{"compound": "a-InGaZnO4 (cooling rate 3 K/ps)", "system": "O atom (bonded to 1 Ga and 3 Zn; 3.05 Å from the defect) at an O vacancy holding one H (charge +1; as H on metal; the missing O was bonded to 2 In and 1 Zn; nearest metals Zn at 1.8 Å, In at 2.1 Å, In at 2.1 Å, Ga at 3.3 Å and Zn at 3.5 Å)", "method": "r2SCAN", "remark": "such values missed their lab check; a learned potential made the glass", "¹⁷O quadrupolar coupling constant C_Q [MHz]": -2.46, "quadrupolar asymmetry parameter ηQ": 0.82}